First-principles data

tetragonal RbKLi2Se2 [P4mm] (+1.5% biaxial strain in the (110) plane) was studied in MACE-MPA-0 (machine-learned potential), where its mean atomic volume equals 26.6 Å3/atom. Within r2SCAN, B4CO4 [I-4] is found to have a mean atomic volume of 6.7 Å3/atom. triclinic InPOS3 [P1] was studied in MACE-MPA-0 (machine-learned potential), where its mean atomic volume equals 24.2 Å3/atom. rhombohedral Lu2BiSbO6 [R3] was studied in r2SCAN, where its mean atomic volume equals 16.6 Å3/atom. Within PET-OMat-S (machine-learned potential), Ca2Co4B4ON [Cmmm] is found to have a mean atomic volume of 10.3 Å3/atom. L21 Co2FeSi (-2.4% uniaxial strain along [001]) was studied in r2SCAN, where its mean atomic volume equals 10.9 Å3/atom. rhombohedral GaAl3BAs5 [R3m] (+0.75% biaxial strain in the (0001) plane) was studied in PBEsol, where its mean atomic volume equals 21.2 Å3/atom. tetragonal ordered Cd0.6Hg0.4Se [I-4m2] (-1% uniaxial strain along [100]) was studied in PBEsol, where its mean atomic volume equals 28.3 Å3/atom. YSc4GaN6 [Pmmm] was studied in vdW-DF3-opt2, where its mean atomic volume equals 11.6 Å3/atom. hexagonal ScAg2Zn3 [P6/mmm] was studied in r2SCAN, where its mean atomic volume equals 17.0 Å3/atom. Within MS-B86bl, monoclinic In2SnI4 [C2/m] is found to have a mean atomic volume of 49.7 Å3/atom. Within r²SCAN+rVV10, tetragonal Nb2Pt [I4/mcm] is found to have a mean atomic volume of 17.6 Å3/atom. Within HSE06, Zr2TiVAs2 [Immm] is found to have a mean atomic volume of 16.9 Å3/atom. Within GFN1-xTB (tight binding), cubic Be4Se3O [P-43m] (-2% uniaxial strain along [110]) is found to have a mean atomic volume of 14.6 Å3/atom. Within r²SCAN+SOC, Mo2PtB2 [Immm] is found to have a mean atomic volume of 11.4 Å3/atom. monoclinic In6P4SbAs [Cm] was studied in r2SCAN, where its mean atomic volume equals 27.7 Å3/atom. rhombohedral Rh4SiP [R-3m] was studied in TM, where its mean atomic volume equals 14.1 Å3/atom. Within PBEsol, BaVNiP2 [I-4m2] (+0.8% biaxial strain in the (110) plane) is found to have a mean atomic volume of 18.9 Å3/atom. trigonal Pb2HgS2Se [P-3m1] was studied in OFR2, where its mean atomic volume equals 24.8 Å3/atom. Within r2SCAN, orthorhombic Zr2CrIr [Cmmm] is found to have a mean atomic volume of 17.6 Å3/atom. Within PBEsol, orthorhombic magnesium zirconium trioxide (MgZrO3) [Imma] is found to have a mean atomic volume of 11.8 Å3/atom. Within PBEsol, orthorhombic HfV2C2 [Immm] is found to have a mean atomic volume of 11.8 Å3/atom. Within PBEsol, rhombohedral Ta2CoNi3 [R-3m] is found to have a mean atomic volume of 12.4 Å3/atom. Within PBEsol, rhombohedral Cd2Hg3S2Te3 [R3m] is found to have a mean atomic volume of 30.4 Å3/atom.